DFT results

Crystal & Space group & System & Theory & Remark & Result \\
\hline
AlMe3 adsorbed on a free monolayer of MoSe2 & - & molecularly adsorbed at 0.66 per nm² & RPBE-D3//r2SCAN+rVV10 & not checked against measurements; counts from the monomer, though the vapour can be largely dimers & adsorption energy (negative if bound) -0.61 eV \\
beta-Ga2O3 & C2/m & K migration by the interstitial mechanism, path: the lowest for long-range travel along one line, charge +1 & HSE & a rival form or path lies close; not checked against measurements & lowest principal value of the saddle's elastic dipole less the ground state's orientation average (positive if it expands the crystal) -18.8 eV; middle principal value of the saddle's elastic dipole less the ground state's orientation average (positive if it expands the crystal) 4.3 eV; highest principal value of the saddle's elastic dipole less the ground state's orientation average (positive if it expands the crystal) 6.9 eV \\
gas-phase dissociative ionization e⁻ + CH2SiMe3 → CH3Si(CH2)CH3⁺ + CH3 + 2 e⁻ & - & parent molecule: trimethylsilylmethyl radical & ωB97M-V//ωB97X-D3(BJ) & not checked against measurements & thermochemical threshold energy at 0 K 9.94 eV \\
amorphous 2:3:1 indium-gallium-zinc oxide & - & Zn atom (bonded to 5 O at 1.95 to 2.29 Å), no defects, quench #2 & r²SCAN & such values missed their lab check; a learned potential made the glass & quadrupole coupling C_Q of ⁶⁷Zn -22.8 MHz; field-gradient asymmetry η 0.54 \\
gaseous HfOCl2⁺ & - & doublet, cation of: dichlorooxohafnium & ωB97X-D3(BJ) & - & Hf-O distance 1.925 Å; Hf-Cl distance (center to ligand) 2.256 Å; Cl-Hf-Cl angle 114 degrees; Cl-Hf-O angle 108 degrees \\
O(2×2)/Ru(0001) surface with hcp-site O at 1/4 ML coverage & - & Si atom (bonded to N and 3 C) of intact adsorbed SiMe3(NEt2), adsorbed at a surface density of 0.99 × 10¹⁴ per cm² & PBEsol ΔSCF on r2SCAN+rVV10 geometries & its lab check passed, but had no case like this; the hole is probably overscreened in this small cell & core-level Si 2p3/2 binding energy (from the Fermi level, calibrated to one measured line) 100.42 eV \\
Sn on B's site beside Cl on N's site in free-standing monolayer h-BN & - & - & HSE & such values missed their lab check & transition level above valence band (+1/0) 1.25 eV; transition level relative to the vacuum level (+1/0) -5.32 eV; transition level above valence band (0/-1) 3.57 eV; transition level relative to the vacuum level (0/-1) -2.99 eV \\
the gas-phase dissociation MoCp(CO)(NO)⁺ → MoCp(CO)⁺ + NO & - & - & ωB97M-V//ωB97X-D3(BJ) & not checked against measurements; far from the other functionals; the double hybrid and the other functionals disagree & dissociation energy at 0 K 2.43 eV \\
reaction Mo(CH2CCH2)Cp(CO)2* → MoCp(CO)2* + CH2CCH2* on Mo(321) & - & - & harmonic transition-state theory on optB88-vdW//rev-vdW-DF2 & the same calculation in rev-vdW-DF2 missed its lab check on barriers; the barrier may be too low, as DFT didn't follow the whole path & log10 of the forward rate constant in s⁻¹ (200 °C) 2.6; log10 of the forward rate constant in s⁻¹ (300 °C) 4.6; log10 of the forward rate constant in s⁻¹ (400 °C) 6.0; log10 of the backward rate constant in s⁻¹ (300 °C, per site at unit coverages) -2.4 \\
silicon carbide & P6_3mc, no. 186 & 4H polytype, [0001] uniaxial compression, all other stress components zero & GGA-PBEsol & - & true compressive stress (at 0.8% compressive strain) 4.33 GPa; true compressive stress (at 2% compressive strain) 11.0 GPa; true compressive stress (at 4% compressive strain) 22.4 GPa; true compressive stress (at 6% compressive strain) 34.1 GPa; true compressive stress (at 8% compressive strain) 45.8 GPa; true compressive stress (at 10% compressive strain) 57.3 GPa \\
the aqueous oxidation of the Ge-Si bond of GeH(GeH3)(SiH3)-SiH3 (a cluster model of SiGe) by HO2⁻ & - & 3 further explicit waters, etchant at 1 mol/L, multistep oxidation & ωB97M-V/SMD//B3LYP-D4 & this method missed its lab check; the change with temperature is unreliable; ωB97M-V's barriers for Ge and SiGe are far above those from measured etch rates & Gibbs energy barrier at 80 °C (largest rise from the reactants or any minimum reached first) 52.3 kJ/mol; log10 of the Eyring rate per bond in s⁻¹ (80 °C, 1 mol/L of etchant) 5.1 \\
gaseous WHBr3 & - & - & PBE0-D3(BJ) & - & energy of the broken-symmetry singlet relative to the triplet 34.1 kJ/mol \\